DFT results

When LaGa2 in P6/mmm (on the lattice of LaCu2) is calculated with DFT-PBE, the mean distance to the nearest neighbour is 2.720 Å and the mean distance from the Ga site to its 3 nearest neighbours is 2.503 Å.

When triclinic ZrTiSi₂O₈ in P1, #1 is calculated with MACE-MPA-0 (machine-learned potential), the volume is 21 Å³ per atom.

We ran PBE+D3(BJ) on rhombohedral PbTiI₆ in R3, #146 and found that its hole mass (harmonic mean over directions) is 0.658 m_e, its shear modulus (Hill average) is 7.47 GPa, its Young's modulus (Hill average) is 18.74 GPa, its elastic constant C11 is 24.18 GPa and its elastic constant C12 is 9.13 GPa.

When Bi2ScAlO6 in P4/mmm is calculated with DFT-PBE, the density is 7.941 g/cm³, the mean distance to the nearest neighbour is 2.082 Å, the lattice constant a is 3.968 Å, the lattice constant c is 7.783 Å and the mean distance from the Sc site to its 6 nearest neighbours is 2.015 Å.

We ran HSE06@PBE on monoclinic SnGe₃Si₂N₈ in Pm, #6 (+1.6% biaxial strain in the (001) plane) and found that its computed band gap is 3.5 eV.

We ran MACE-MPA-0 (machine-learned potential) on cubic Li₆CdCl₈ in Fm3̄m, #225 and found that its bulk modulus is 32 GPa.

When trigonal Pb₂Ni₂Te₅ in P3̄m1, #164 is calculated with r2SCAN+rVV10 (remark: doubtful: it includes the strain energy of another functional's geometry), the energy of formation is -0.2 eV per atom.

When hexagonal tin carbide in P6₃mc, #186 (started as P63mc) is calculated with DFT (LDA) (remark: doubtful: it includes the strain energy of another functional's geometry), the energy of formation is 0.8 eV per atom.

We ran PET-OMat-S+D3(BJ) (machine-learned potential) on trigonal Cd₃SSeTe in P3m1, #156 and found that its shear modulus (Hill average) is 13.57 GPa, its Young's modulus (Hill average) is 37.19 GPa, its elastic constant C11 is 65.53 GPa, its elastic constant C12 is 39.51 GPa, its elastic constant C13 is 35.72 GPa and its elastic constant C33 is 76.15 GPa.

We ran PET-OMAD-S (machine-learned potential) on LaTiO2Te in P4/mmm and found that its volume is 18 Å³ per atom.

When K2SnSe3 in P-1 is calculated with DFT-PBEsol, the volume is 33 Å³ per atom.

We ran PW91 on hexagonal MoPb₂ in P6₂22, #180 (remark: doubtful: it includes the strain energy of another functional's geometry) and found that its energy of formation is 0.7 eV per atom.

We ran DFT-PBE on γ-Ge3N4 in Fd-3m and found that its energy of formation is 0.1 eV per atom. Experimentally, Ge3N4 (phase not stated) has a formation enthalpy of -15.1 kcal/mol (298 K).

When trigonal HfMoN₂ in P3̄m1, #164 is calculated with revTPSS (remark: doubtful: it includes the strain energy of another functional's geometry), the energy of formation is -0.9 eV per atom.

We ran AM05 on rhombohedral VCr₂N₃ in R32, #155 (on the lattice of VW2N3) and found that its density of states within about 0.2 eV of the Fermi level is 0.599 states/eV per atom, its spin polarisation near the Fermi level is 36.84 % and its largest spin moment on one atom is 0.795 μB.

When tetragonal CdVO₂Se in P4/mmm, #123 is calculated with DFT-PBEsol, the net moment is 0.1 μB per atom.

We ran DFT (r2SCAN) on orthorhombic HfWO₅ in Pmm2, #25 and found that its mean electron mass is 0.93 electron masses.

We ran MACE-MPA-0 (machine-learned potential) on rhombohedral Cd₅SeTe₄ in R3m, #160 (+0.8% biaxial strain in the (0001) plane) and found that its volume is 36 Å³ per atom.

When Ga7AlP3As5 in Pm (+2% biaxial strain in the (001) plane, other dimensions held) is calculated with HSE06@PBE, the computed smallest direct gap is 1.439 eV.

We ran PET-OMAD-S (machine-learned potential) on trigonal Sn₂ZnSeTe₂ in P3̄m1, #164 and found that its lowest optical phonon at the zone centre (negative if imaginary) is 34.93 cm⁻¹.

We ran DFT-PBE on cubic Ta₆AlSb in Pm3̄, #200 and found that its density is 14.13 g/cm³, its mean distance to the nearest neighbour is 2.683 Å, its lattice constant a is 5.255 Å and its mean distance from the Ta site to its 14 nearest neighbours is 3.054 Å.

We ran DFT-PBE on Sb2PAs in R3m and found that its density of states within about 0.2 eV of the Fermi level is 0.203 states/eV per atom and its mean Fermi velocity is 3.813 10⁵ m/s.

We ran DFT-PBE on monoclinic Sr₄IBr₇ in Cm, #8 (on the lattice of Ca4IBr7) and found that its computed smallest direct gap is 4.232 eV.

When orthorhombic CaSrTi₂O₆ in Amm2, #38 is calculated with DFT (r2SCAN), the longest distance from Ti to its first shell of neighbours is 2.046 Å.